Q: What does scalar-relativistic MP2 give for an isolated system of one neutral beryllium atom and one neutral chlorine atom (lowest state found, impact parameter b = 0, vs. Ecm) (remark: not checked against measurements)?
A: The apsis of the collision at 1000 eV is 0.2647 Å and the apsis of the collision at 3000 eV is 0.1424 Å.

Q: What does scalar-relativistic MP2 give for an isolated pair of neutral He and Zn atoms (lowest electronic state found, head-on collision, by centre-of-mass energy) (remark: not checked against measurements)?
A: The apsis of the collision at 1000 eV is 0.2253 Å and the apsis of the collision at 3000 eV is 0.126 Å.

Task: estimate the scalar-relativistic MP2 result for an isolated system of one neutral boron atom and one neutral niobium atom (lowest state found, impact parameter b = 0, vs. Ecm) (remark: not checked against measurements).
Answer: apsis of the collision at 1000 eV 0.3774 Å and apsis of the collision at 3000 eV 0.2332 Å

Q: What does scalar-relativistic CCSD(T) give for an isolated system of one neutral arsenic atom and one neutral niobium atom (lowest state found, impact parameter b = 0, vs. Ecm) (remark: not checked against measurements)?
A: The apsis of the collision at 1 eV is 1.799 Å, the apsis of the collision at 3 eV is 1.733 Å, the apsis of the collision at 10 eV is 1.591 Å, the apsis of the collision at 30 eV is 1.381 Å, the apsis of the collision at 100 eV is 1.110 Å and the apsis of the collision at 300 eV is 0.855 Å.

Task: estimate the scalar-relativistic r2SCAN result for an isolated system of one neutral oxygen atom and one neutral osmium atom (lowest state found, impact parameter b = 0, vs. Ecm) (remark: not checked against measurements; lacks spin-orbit coupling, which matters here).
Answer: apsis of the collision at 1 eV 1.298 Å, apsis of the collision at 3 eV 1.264 Å, apsis of the collision at 10 eV 1.182 Å, apsis of the collision at 30 eV 1.052 Å and apsis of the collision at 100 eV 0.863 Å

Q: What does scalar-relativistic ωB97M-V give for an isolated pair of neutral C and Sn atoms (lowest electronic state found, head-on collision, by centre-of-mass energy) (remark: not checked against measurements)?
A: The apsis of the collision at 1000 eV is 0.4254 Å and the apsis of the collision at 3000 eV is 0.2712 Å.

Q: What does scalar-relativistic r2SCAN give for an isolated system of one neutral chromium atom and one neutral palladium atom (lowest state found, impact parameter b = 0, vs. Ecm) (remark: not checked against measurements)?
A: The apsis of the collision at 1000 eV is 0.600 Å and the apsis of the collision at 3000 eV is 0.4185 Å.

Q: What does scalar-relativistic PBE0 give for an isolated system of one neutral magnesium atom and one neutral strontium atom (lowest state found, impact parameter b = 0, vs. Ecm) (remark: not checked against measurements)?
A: The apsis of the collision at 1000 eV is 0.4922 Å and the apsis of the collision at 3000 eV is 0.3206 Å.

Q: What does scalar-relativistic ωB97M-V give for an isolated system of one neutral titanium atom and one neutral technetium atom (lowest state found, impact parameter b = 0, vs. Ecm) (remark: not checked against measurements)?
A: The apsis of the collision at 1000 eV is 0.583 Å and the apsis of the collision at 3000 eV is 0.4017 Å.

Task: estimate the scalar-relativistic LDA result for an isolated system of one neutral fluorine atom and one neutral calcium atom (lowest state found, impact parameter b = 0, vs. Ecm) (remark: not checked against measurements).
Answer: apsis of the collision at 1000 eV 0.3704 Å and apsis of the collision at 3000 eV 0.2274 Å

Task: estimate the scalar-relativistic r2SCAN result for an isolated pair of neutral Co and I atoms (lowest electronic state found, head-on collision, by centre-of-mass energy) (remark: not checked against measurements; r2SCAN's free Co atom has a configuration that isn't the lowest in CCSD(T)).
Answer: apsis of the collision at 1 eV 1.812 Å, apsis of the collision at 3 eV 1.734 Å, apsis of the collision at 10 eV 1.574 Å, apsis of the collision at 30 eV 1.361 Å and apsis of the collision at 100 eV 1.095 Å

Q: What does scalar-relativistic MP2 give for an isolated pair of neutral Cl and Ga atoms (lowest electronic state found, head-on collision, by centre-of-mass energy) (remark: not checked against measurements)?
A: The apsis of the collision at 1 eV is 1.589 Å, the apsis of the collision at 3 eV is 1.532 Å, the apsis of the collision at 10 eV is 1.401 Å, the apsis of the collision at 30 eV is 1.209 Å, the apsis of the collision at 100 eV is 0.940 Å and the apsis of the collision at 300 eV is 0.709 Å.

Task: estimate the scalar-relativistic ωB97M-V result for an isolated system of one neutral iron atom and one neutral yttrium atom (lowest state found, impact parameter b = 0, vs. Ecm) (remark: not checked against measurements).
Answer: apsis of the collision at 1000 eV 0.586 Å and apsis of the collision at 3000 eV 0.4067 Å

Task: estimate the scalar-relativistic LDA result for an isolated pair of neutral Sn and Lu atoms (lowest electronic state found, head-on collision, by centre-of-mass energy) (remark: not checked against measurements).
Answer: apsis of the collision at 1000 eV 0.730 Å and apsis of the collision at 3000 eV 0.538 Å

Q: What does scalar-relativistic ωB97M-V give for an isolated pair of neutral Cr and Xe atoms (lowest electronic state found, head-on collision, by centre-of-mass energy) (remark: not checked against measurements)?
A: The apsis of the collision at 1 eV is 2.397 Å, the apsis of the collision at 3 eV is 2.089 Å, the apsis of the collision at 10 eV is 1.757 Å, the apsis of the collision at 30 eV is 1.458 Å, the apsis of the collision at 100 eV is 1.142 Å and the apsis of the collision at 300 eV is 0.875 Å.

Task: estimate the scalar-relativistic Hartree-Fock result for an isolated system of one neutral arsenic atom and one neutral osmium atom (lowest state found, impact parameter b = 0, vs. Ecm) (remark: not checked against measurements).
Answer: apsis of the collision at 1000 eV 0.674 Å and apsis of the collision at 3000 eV 0.4988 Å